Computed values

We ran DFT (PBEsol) on InScZnO$_4$ (indium scandium zinc oxide) (R3m) (-3% uniaxial strain along [1-100]) and found that its volume is 12.5 Å3/atom.
We ran hybrid DFT (HSE06) on Pb4Sn2P2O13 (Imm2) (on the lattice of Pb4Sn2Sb2O13) and found that its calculated lowest direct bandgap is 2.163 eV.
When InAlNAs (P3m1) is calculated with PET-OMAD-S (machine-learned potential), the formation enthalpy is -0.15 eV atom⁻¹.
When ordered Hf$_{0.25}$Ti$_{0.75}$O$_2$ (C2/m) is calculated with DFT (PBE), the calculated bandgap energy is 1.95 eV.
When Ba$_2$CaTi$_3$O$_9$ (barium calcium titanium oxide) (P4/mmm) is calculated with rigid-ion Morse (force field) (remark: without LO-TO splitting), the highest Γ-point phonon frequency is 770 1/cm.
We ran DFT (PBEsol) on PbCdSSe (R3m) (-1% uniaxial strain along [0001]) and found that its volume is 23.8 Å3/atom.
We ran MACE-MPA-0 (machine-learned potential) on W$_2$MoO$_9$ (tungsten molybdenum oxide) (Cmmm) (+1% biaxial strain in the (001) plane) and found that its volume is 15.9 Å3/atom.
We ran WC on RuFeCoSi (F-43m) and found that its mean density of states in a window of roughly ±0.2 eV centred on E$_F$ is 0.541 states/eV per atom, its mean Fermi velocity ⟨v$_F$⟩ is 3.009 10⁵ m/s, its electron spin polarization in an energy window around E$_F$ is -40.39 % and its largest single-site spin moment (m$_{max}$) is 2.741 μB.
When PbHgTe$_2$ (lead mercury telluride) (R$\bar{3}$m) (at 1 GPa) is calculated with PET-OMAD-S (machine-learned potential), the volume is 29.4 Å3/atom.
When Ba2ZrTiO6 (P4/mmm) (-1.6% biaxial strain in the (110) plane) is calculated with DFT (PBE), the strain-induced change in total energy is 7.763 meV per atom and the average in-plane normal stress (+ tensile, − compressive) is -5.497 GPa.
We ran DFT (PBE) on InAl$_2$N$_3$ (indium aluminum nitride) (P3m1) and found that its calculated lowest direct bandgap is 1.082 eV.
We ran DFT (PBE) on Nb$_5$Sn$_3$ intermetallic (I4/mcm) and found that its formation enthalpy is -0.06 eV atom⁻¹.
We ran r2SCAN+rVV10 on PtSnWSe$_6$ (platinum tin tungsten selenide) (P3m1) and found that its mean density of states in a window of roughly ±0.2 eV centred on E$_F$ is 0.182 states/eV per atom.
We ran DFT (LDA) on ZrGe$_5$N$_8$ (R$\bar{3}$m) and found that its m$_h$* (harmonic average over directions) is 0.465 mₑ.
When fluorite CaF$_2$ (+2.25% shear strain between [001] and [110]) is calculated with SevenNet-l3i5 (machine-learned potential), the strain-induced change in total energy is 0.624 meV per atom and the shearing stress is 0.634 GPa.
When Ca$_2$SrP$_2$O$_8$ (R$\bar{3}$m) (+3.6% uniaxial strain along [0001]) is calculated with PBEsol+D3(BJ), the conduction-band effective mass is 1.19 mₑ.
When LiAlS2 (P3m1) is calculated with PET-MAD-S 1.6 (machine-learned potential), the volume is 19.8 Å3/atom.
We ran PBE+D3(BJ) on HfO$_2$ (hafnium oxide) (P$\bar{3}$m1) (+5.4% shear strain between [11-20] and [0001]) and found that its low-frequency dielectric constant is 18.2. Experimentally, unstrained HfO2 (phase not stated) has a static permittivity of 25 (bulk value).
We ran DFT (PBEsol) on NiAl$_5$ intermetallic (R$\bar{3}$c) and found that its mean density of states in a window of roughly ±0.4 eV centred on E$_F$ is 0.447 states/eV per atom.
We ran SevenNet-0 (machine-learned potential) on D03-ordered Fe$_3$Al (remark: without LO-TO splitting) and found that its highest Γ-point phonon frequency is 335 1/cm.
When CsVMo$_2$O$_8$ (cesium vanadium molybdenum oxide) (P$\bar{3}$m1) is calculated with SCAN, the formation enthalpy is -2.37 eV atom⁻¹.
We ran DFT (PBE) on RhCo intermetallic (P$\bar{6}$m2) (+2% biaxial strain in the (0001) plane) and found that its calculated bandgap energy is 0.00 eV.
When CaIn2Si2 (P4mm) is calculated with revTPSS, the calculated bandgap energy is 0.00 eV.
When NaCoO$_2$ (sodium cobalt oxide) (C2/m) (on the lattice of NaFeO2) is calculated with DFT (PBE), the average nearest-neighbour interatomic distance is 2.111 Å and the average nearest-neighbor distance at the 6-coordinate Co site is 2.009 Å.